DFT results

Fe3Zr2Si (P63/mmc) was studied in DFT-r2SCAN, where its reflectance (450 nm) equals 55 %, its reflectance (550 nm) equals 58 %, its reflectance (633 nm) equals 60 % and its reflectance (650 nm) equals 60 %.

Within r2SCAN+rVV10, HfScBa2S6 (Fm-3m) is found to have a reflectance (450 nm) of 27 %, a reflectance (550 nm) of 25 %, a reflectance (633 nm) of 22 % and a reflectance (650 nm) of 22 %.

Within DFT-r2SCAN, Rh2MoIn (P4/mmm) is found to have a reflectance (450 nm) of 54 %, a reflectance (550 nm) of 61 %, a reflectance (633 nm) of 62 % and a reflectance (650 nm) of 62 %.

Within DFT-r2SCAN, Mg4Ag5Sn (P4/mmm) is found to have a reflectance (450 nm) of 77 %, a reflectance (550 nm) of 78 %, a reflectance (633 nm) of 76 % and a reflectance (650 nm) of 75 %.

Within DFT-r2SCAN, Au3Cu2Pt (C2/m) is found to have a reflectance (450 nm) of 54 %, a reflectance (550 nm) of 60 %, a reflectance (633 nm) of 65 % and a reflectance (650 nm) of 66 %.

Within DFT-r2SCAN, TiTaWRh (F-43m) is found to have a reflectance (450 nm) of 63 %, a reflectance (550 nm) of 69 %, a reflectance (633 nm) of 60 % and a reflectance (650 nm) of 58 %.

Ga4In3AgSr2 (P-4m2) was studied in DFT-r2SCAN, where its reflectance (450 nm) equals 56 %, its reflectance (550 nm) equals 60 %, its reflectance (633 nm) equals 54 % and its reflectance (650 nm) equals 54 %.

AuIr3Sr2Ge4 (P-4m2) was studied in DFT-r2SCAN, where its reflectance (450 nm) equals 45 %, its reflectance (550 nm) equals 53 %, its reflectance (633 nm) equals 60 % and its reflectance (650 nm) equals 64 %.

Zn2CuSc (F-43m) was studied in DFT-r2SCAN, where its reflectance (450 nm) equals 37 %, its reflectance (550 nm) equals 44 %, its reflectance (633 nm) equals 60 % and its reflectance (650 nm) equals 60 %.

Au5La6Ge (Immm) was studied in DFT-r2SCAN, where its reflectance (450 nm) equals 47 %, its reflectance (550 nm) equals 55 %, its reflectance (633 nm) equals 61 % and its reflectance (650 nm) equals 62 %.

Mn5GaS8 (F-43m) was studied in DFT-r2SCAN, where its reflectance (450 nm) equals 28 %, its reflectance (550 nm) equals 27 %, its reflectance (633 nm) equals 20 % and its reflectance (650 nm) equals 26 %.

Pd2Ni6N (Fm-3m) was studied in DFT-r2SCAN, where its reflectance (450 nm) equals 61 %, its reflectance (550 nm) equals 61 %, its reflectance (633 nm) equals 65 % and its reflectance (650 nm) equals 66 %.

Within DFT-r2SCAN, AuPd3YB (P6/mmm) is found to have a reflectance (450 nm) of 50 %, a reflectance (550 nm) of 56 %, a reflectance (633 nm) of 62 % and a reflectance (650 nm) of 63 %.

Within DFT-r2SCAN, ScTaPt2 (Amm2) is found to have a reflectance (450 nm) of 47 %, a reflectance (550 nm) of 53 %, a reflectance (633 nm) of 54 % and a reflectance (650 nm) of 54 %.

Within DFT-r2SCAN, RhRuSi2 (Cm) is found to have a reflectance (450 nm) of 49 %, a reflectance (550 nm) of 44 %, a reflectance (633 nm) of 42 % and a reflectance (650 nm) of 43 %.

Zr3Mg (P4/mmm) was studied in DFT-r2SCAN, where its reflectance (450 nm) equals 58 %, its reflectance (550 nm) equals 57 %, its reflectance (633 nm) equals 61 % and its reflectance (650 nm) equals 61 %.

Within DFT-r2SCAN, Ti2V5Mo4 (C2/m) is found to have a reflectance (450 nm) of 55 %, a reflectance (550 nm) of 59 %, a reflectance (633 nm) of 61 % and a reflectance (650 nm) of 61 %.

YCuSbO (P4/nmm) was studied in DFT-r2SCAN, where its reflectance (450 nm) equals 29 %, its reflectance (550 nm) equals 16 %, its reflectance (633 nm) equals 19 % and its reflectance (650 nm) equals 27 %.

Within DFT-r2SCAN, BiPt2Er5 (I4/mcm) is found to have a reflectance (450 nm) of 40 %, a reflectance (550 nm) of 45 %, a reflectance (633 nm) of 53 % and a reflectance (650 nm) of 54 %.

Within DFT-r2SCAN, InPt4Rh4 (I4/mmm) is found to have a reflectance (450 nm) of 68 %, a reflectance (550 nm) of 72 %, a reflectance (633 nm) of 73 % and a reflectance (650 nm) of 73 %.

Within DFT-r2SCAN, PdLa2P2 (P63/mmc) is found to have a reflectance (450 nm) of 36 %, a reflectance (550 nm) of 37 %, a reflectance (633 nm) of 41 % and a reflectance (650 nm) of 42 %.

Cu2Pt3Sr (P6/mmm) was studied in DFT-r2SCAN, where its reflectance (450 nm) equals 56 %, its reflectance (550 nm) equals 62 %, its reflectance (633 nm) equals 62 % and its reflectance (650 nm) equals 63 %.

Within DFT-r2SCAN, Cu4Ni2Zr3 (P-62m) is found to have a reflectance (450 nm) of 56 %, a reflectance (550 nm) of 52 %, a reflectance (633 nm) of 51 % and a reflectance (650 nm) of 51 %.

Within DFT-r2SCAN, IrRhSr2N2 (Pmmm) is found to have a reflectance (450 nm) of 41 %, a reflectance (550 nm) of 41 %, a reflectance (633 nm) of 52 % and a reflectance (650 nm) of 55 %.

Within DFT-r2SCAN, Hf5Sn3Se (P63/mcm) is found to have a reflectance (450 nm) of 46 %, a reflectance (550 nm) of 48 %, a reflectance (633 nm) of 48 % and a reflectance (650 nm) of 48 %.

Within DFT-r2SCAN, PtBaGe2Si (I4mm) is found to have a reflectance (450 nm) of 48 %, a reflectance (550 nm) of 45 %, a reflectance (633 nm) of 50 % and a reflectance (650 nm) of 50 %.

ZnPt2Y (R-3m) was studied in DFT-r2SCAN, where its reflectance (450 nm) equals 50 %, its reflectance (550 nm) equals 55 %, its reflectance (633 nm) equals 59 % and its reflectance (650 nm) equals 60 %.

Au4LaCa2Ba (R-3m) was studied in DFT-r2SCAN, where its reflectance (450 nm) equals 20 %, its reflectance (550 nm) equals 53 %, its reflectance (633 nm) equals 70 % and its reflectance (650 nm) equals 69 %.

Zn4LaCa2 (Immm) was studied in DFT-r2SCAN, where its reflectance (450 nm) equals 64 %, its reflectance (550 nm) equals 66 %, its reflectance (633 nm) equals 74 % and its reflectance (650 nm) equals 73 %.

Within DFT-r2SCAN, Ga6Ir7Sc4 (Im-3m) is found to have a reflectance (450 nm) of 60 %, a reflectance (550 nm) of 48 %, a reflectance (633 nm) of 40 % and a reflectance (650 nm) of 39 %.

Within DFT-r2SCAN, Zn6CaBa2 (P6/mmm) is found to have a reflectance (450 nm) of 52 %, a reflectance (550 nm) of 66 %, a reflectance (633 nm) of 71 % and a reflectance (650 nm) of 71 %.

AuAgCu2 (P4/mmm) was studied in DFT-r2SCAN, where its reflectance (450 nm) equals 52 %, its reflectance (550 nm) equals 66 %, its reflectance (633 nm) equals 80 % and its reflectance (650 nm) equals 83 %.